HSE06 ΔSCF on r2SCAN+rVV10 geometries run on amorphous SiO2 with 4.1 OH groups/nm², N atom (in C8H25N4Sn; bonded to H, 2 C and Sn) of reacted Sn(NMe2)4 (turned into C8H25N4Sn (with H from the slab, on O)), areal coverage of 0.69 per square nanometer (remark: not checked against measurements; one small patch, and a learned potential made the glass; the surface is metastable, as it has a lower form; other products may be lower) finished: nitrogen 1s binding energy minus that of nitrogen bonded to 2 carbon atoms and one tin atom in gaseous Sn(NMe2)4 = 2.49 eV